Calculated properties

When a Br atom (bonded to Al of the surface) of reacted HBr (split into Br (on Al) and H (on N)) on AlN(10-10) (clean surface) (adsorbate coverage of 1.08 per nm²) is calculated with r2SCAN ΔSCF on r2SCAN+rVV10 geometries (remark: not checked against measurements; other products may be lower), the chemical shift ΔE_b of the bromine 3d5/2 binding energy relative to bromine bonded to hydrogen in HBr vapour is -3.72 eV, the Br 3d5/2 initial-state shift vs. H-bound Br in HBr(g) is -1.64 eV and the screening contribution to the Br 3d5/2 binding energy shift with respect to Br bound to H in gaseous HBr is -2.08 eV.
We ran harmonic transition-state theory on rev-vdW-DF2 on MoO2Br2* → MoO2Br* + Br* on the Si-terminated tetragonal MoSi2(112) surface (remark: this method missed its lab check on barriers) and found that its decadic logarithm of the forward rate coefficient in s⁻¹ at 200 °C is 11.5, its decadic logarithm of the forward rate coefficient in s⁻¹ at 300 °C is 11.7, its decadic logarithm of the forward rate coefficient in s⁻¹ at 400 °C is 11.8 and its log10 of the reaction probability per incident gas molecule at 300 °C is 0.0.
When a C atom (in C2H5S; bonded to 3 H and C) of the adsorbed product of the step OH* + EtSH → SEt* + H2O on hydroxylated anatase TiO2(001) slab with 4.7 terminally bound OH per nm² of surface (adsorbate coverage of 0.78 per nm²) is calculated with HSE06 ΔSCF on r2SCAN+rVV10 geometries (remark: its lab check passed, but had no case like this; the real surface's full reconstruction is left out; the product may have lower forms), the C 1s BE (vs. E_vac of the adsorbate-free surface, one-point calibration to experiment) is 289.85 eV.
When the gas-phase reaction Mo(MeCp)(CO)2(NO) + Si(NH2)4 → Mo(NH2)(CO)2(NO) + Si(NH2)3(cyclo[C(CH3)CHCHCHCH]) (second reactant: a molecular model of an amino group; surface modeled: silicon nitride) is calculated with ωB97M-V//ωB97X-D3(BJ) (remark: another of the model's groups binds in the highest saddle, which may lie too low), the Eckart tunnelling correction κ for the highest-energy TS at 100 °C is 1, the Eckart tunnelling correction κ for the highest-energy TS at 200 °C is 1, the Eckart tunnelling correction κ for the highest-energy TS at 300 °C is 1 and the Eckart tunnelling correction κ for the highest-energy TS at 400 °C is 1.
When Ta5N6 [P63/mcm] (r2SCAN structure) is calculated with r²SCAN, the Fermi velocity averaged over the Fermi surface is 3.42 ×10⁵ m/s.
We ran LDA on antipolar orthorhombic (Pbca) HfO2 with Ca on 3.12% of the cation sites and compensating vacancies on 1.56% of the O sites (stress-free, one quasi-random Hf31CaO63 cell) (remark: not checked against measurements) and found that its total energy relative to the ferroelectric orthorhombic phase (Pca21) is -16.2 meV per formula unit.
When the reaction C3H7Cl2Si* + H2 → C3H8Cl2Si + H* at a full inhibitor layer of trichloro(propyl)silane (bound by Si(nPr)Cl3 → SiC3H7Cl2* + Cl*; 2.0 per nm²) on clean Cu(111) (A = 1.48 nm² per cell) is calculated with rev-vdW-DF2//r2SCAN+rVV10 (remark: r2SCAN+rVV10 missed its lab check on layers' densities and losses), the transition-state energy relative to the separated reactants is 0.68 eV, the largest E_a from a path minimum is 0.49 eV, the energy of the adsorbed products relative to the separated reactants is 0.10 eV, the overall energy change of reaction from isolated reactants to isolated products is 0.86 eV and the product desorption energy is 0.77 eV.
When dissociation of adsorbed SiBr3 into SiBr2* and Br* on Si-terminated Mo3Si(110) is calculated with harmonic transition-state theory on RPBE//rev-vdW-DF2, the decadic logarithm of the forward rate coefficient in s⁻¹ at 200 °C is 10.4, the decadic logarithm of the forward rate coefficient in s⁻¹ at 300 °C is 10.8, the decadic logarithm of the forward rate coefficient in s⁻¹ at 400 °C is 11.1 and the log10 of the backward rate constant in site⁻¹ s⁻¹ at 300 °C and unit coverages is 10.5.
When gaseous P(vinyl)2 (name: divinylphosphorus) is calculated with PBE0-D3(BJ)//ωB97X-D3(BJ) (remark: not checked against measurements), the vertical ionization potential is 7.55 eV, the adiabatic ionisation energy is 7.50 eV, the vertical electron affinity is 1.17 eV, the EA (adiabatic) is 1.30 eV and the vertical detachment energy (VDE) of the anion is 1.33 eV.
When gaseous [W(OMe)5]2 is calculated with PBE0-D3(BJ) (remark: a ground state's spin is unsure), the ΔE_S–T (E_singlet − E_triplet) is -36.5 kJ/mol.
When Mo((CH3)3CN)2(C2H4)Cl adsorbed on Mo(110) is calculated with rev-vdW-DF2 (remark: this method missed its lab check; some starts fell apart, so it may be short-lived), the formation energy with Mo(s), CH4(g), NH3(g), HCl(g) and H2(g) as reference species is 2.61 eV.
When an O atom (bonded to 3 In and 1 Zn at 1.99 to 2.31 Å) in amorphous In-Ga-Zn oxide (In:Ga:Zn = 5:1:3) (defect-free, quenched sample 2) is calculated with LAK on r2SCAN geometries (remark: such values missed their lab check; a learned potential made the glass), the electric quadrupole coupling constant C_Q of the O-17 nucleus is 1.85 MHz.
We ran PBE0-D3(BJ)//ωB97X-D3(BJ) on the gas-phase dissociative electron attachment e⁻ + Ga(NEtMe)3 → Ga(NEtMe)2⁻ + NEtMe (remark: not checked against measurements) and found that its minimum energy thermochemically required for the reaction at 0 K is 1.39 eV.
When the etch step (*Si)3Si• + CHF3(g) → (*Si)3SiF + CHF2(g) (the dangling bond taking F from CHF3) on Si(111), with one H on each top Si atom (1.15 nm² cell) is calculated with r2SCAN+rVV10 (remark: not checked against measurements), the adsorption energy E_ads before reaction (negative = exothermic) is -0.15 eV, the relative energy of the separated products (separated reactants = 0) is -0.38 eV, the energy change on forming the adsorbed products from the separated reactants is -0.53 eV and the desorption energy of the gas-phase product is 0.16 eV.
We ran PBEsol on rescaled r2SCAN geometries on a freestanding nanowire (growth direction [100], diameter 0.95 nm) of TiSi2 [#70] (a < b < c setting, 24 atoms per wire unit cell, composition Ti8Si16) (remark: partly reconstructed from the ideal cut; functionals differ widely on its moments; its moments gain little, and may vanish with more k-points) and found that its maximum atomic magnetic moment is 0.00 μ_B.
We ran r2SCAN-D4//PBE0-D3(BJ) on the gas-phase reaction Si(vinyl)(NMe2)3 → Si(NMe2)3 + vinyl (remark: not checked against measurements) and found that its enthalpy of bond dissociation at 298 K is 385.5 kJ/mol.
We ran r2SCAN-D4//ωB97X-D3(BJ) on the gas-phase EI fragmentation CFBrI2 + e⁻ → [CFBrI]⁺ + I + 2e⁻ and found that its minimum energy thermochemically required for the reaction at 0 K is 9.50 eV.
We ran ωB97M-V/SMD//B3LYP-D4 on neutral hydrolysis of the Si–O bond in Si(OH)3-OPO(OH)2 (a cluster model of phosphosilicate glass) in aqueous solution (associative mechanism, in pure water, 3 extra water molecules treated explicitly) (remark: this method missed its lab check) and found that its ΔE_elec of the product complex vs. separated reactants is -75.6 kJ/mol.
We ran CCSD(T)//ωB97X-D3(BJ) on gaseous RuI (name: ruthenium monoiodide) (remark: not checked against measurements; probably a little low, as the bonds to iodine come out too short) and found that its vertical electron affinity is 1.55 eV.
When single Pb atom on freestanding monolayer 1H-WS2 with a V_W defect is calculated with RPBE on r2SCAN+rVV10 geometries (remark: not checked against measurements; leaving the opening costs more), the trans-sheet penetration energy barrier measured from the as-landed position is 1.83 eV.
We ran CCSD(T)//ωB97X-D3(BJ) on the gas-phase dissociative electron attachment e⁻ + LaMe3 → LaMe2 + CH3⁻ (remark: not checked against measurements) and found that its minimum energy thermochemically required for the reaction at 0 K is 2.65 eV.
When VAl3 (110) [#139] (outer planes as cut: AlV/Al2/AlV/Al2 at depths of 0.0/1.3/2.7/4.0 Å, axes: 3.8 × 3.8 × 8.3 Å) is calculated with r2SCAN+rVV10//rev-vdW-DF2 (remark: not checked against measurements), the E_vac − E_F is 4.45 eV.
When a single Mo adatom on the Ru(0001) surface alloy with 25 at.% Si in the outermost layer is calculated with PBEsol (remark: not checked against measurements; the added element's arrangement is assumed), the minimum activation energy for surface diffusion by hopping is 0.594 eV.
We ran binary-encounter-Bethe (BEB) theory on Hartree-Fock orbitals with an ωB97M-V threshold on gaseous SnH2(C2H4) (name: (ethylene)dihydridotin) (remark: not checked against measurements) and found that its total cross section for ionization by electron impact at 70 eV is 10.6 Å², its total cross section for ionization by electron impact at 100 eV is 9.78 Å², its total cross section for ionization by electron impact at 200 eV is 7.25 Å², its total cross section for ionization by electron impact at 500 eV is 4.05 Å² and its total cross section for ionization by electron impact at 1000 eV is 2.41 Å².
We ran r²SCAN on C (100) [#227] (slab: 19.6 Å, atomic plane spacing at cut: 0.89 Å, reconstruction cell: 2.52 × 5.03 Å) (remark: may be a surface state) and found that its ionization energy from the highest occupied level is 5.86 eV.
We ran ωB97M-V/SMD//B3LYP-D4 with no outer waters on aqueous-phase [Cd(OH)(H2O)5]+ (octahedral structure, 2S + 1 = 1) and found that its Wiberg bond order of the Cd–hydroxide bond is 0.25, its lowest Wiberg index between cadmium and an aqua ligand is 0.08 and its maximum Cd–OH₂ Wiberg bond index is 0.10.
When an ordered monolayer of the aminosilane C15H35NSi (O-H* + R-SiMe2(NMe2) → O-SiMe2R* + HNMe2, R = undecyl) on α-cristobalite SiO2(101) with 4.9 Q³ silanols per nm² (coverage 2.45 molecules nm⁻², 2 per surface cell) is calculated with BEEF-vdW on rev-vdW-DF2 geometries (remark: this kind of calculation missed its lab check; such changes were mostly too negative), the ΔWF upon coating (vacuum-level offset, band bending not included) is -0.73 eV.
We ran r2SCAN+rVV10 with PBEsol's Born charges and ε∞ on Zr-substituted anatase TiO2 (1 Zr on Ti sites per 8 formula units) ((101) film at +2% biaxial strain, space group P1, the ideal anatase cell's axes, single domain at 0 K and fixed strain) (remark: this method missed its lab check; the cell is polar, so this may be a frozen ferroelectric's response) and found that its mean static relative permittivity is 61.1, its out-of-plane ε(0) is 54.4, its static ε_r (E ∥ a) is 61.6, its static ε_r along b is 90.8 and its c-axis static κ is 30.8.
We ran ωB97M-V//ωB97X-D3(BJ) on the gas-phase dissociation TaCl4(NEtMe)⁻ → TaCl3(NEtMe) + Cl⁻ (remark: not checked against measurements) and found that its D(0 K) is 2.24 eV.
When an O atom (of a hydroxyl; neighbours Ga at 1.88 Å (which has 4 O), Zn at 2.10 Å (5 O), Zn at 2.23 Å (5 O); H at 0.973 Å; 0.97 Å from the defect) at interstitial H (charge +1; as a hydroxyl; nearest metals Ga at 2.4 Å, Zn at 2.5 Å, Zn at 2.7 Å, Zn at 2.8 Å and Ga at 2.9 Å) in InGaZnO4 (amorphous) (1 eV broadening, energies calibrated against the measured ZnO peak) is calculated with r2SCAN with half a core hole (remark: such values missed their lab check; a learned potential made the glass; includes a lasting rearrangement of the glass), the leading-edge position of the O K-edge XAS at σ_abs = 0.25 Mb is 534.48 eV, the center of gravity of the O K-edge absorption from 528 to 548 eV is 540.21 eV, the O K-edge XAS peak position (1st of 2 peaks) is 537.9 eV and the O K-edge XAS peak position (peak 2 of 2) is 546.8 eV.
We ran HSE06 on the vacancy-F pair (V_{Si}–F_{i}) in 4H-SiC (4H polytype, charge -1, spin 1, on the hexagonal site of Si, about Cs symmetry, nucleus: Si with 4 C at 1.81 to 1.90 Å, 1.81 Å from the atom with the most spin, mean of 2 alike) and found that its atomic spin population (Voronoi partitioning) is 0.004 electrons, its PAW-sphere s spin population of the atom is -0.003 electrons, its local p-channel spin population (PAW-sphere projection) is -0.006 electrons and its d contribution to the site's PAW-sphere spin magnetisation is 0.009 electrons.
When a Mn-for-Si substitution in CoSi2 [#225] (chemical potentials bounded by the elemental phases or spontaneous vacancy formation, competing compounds not considered) is calculated with PBEsol on r2SCAN geometries (remark: not checked against measurements), the solution energy of Mn under Co-rich conditions, relative to bulk Mn is 0.14 eV and the solution energy of Mn under Si-rich conditions, relative to bulk Mn is 1.01 eV.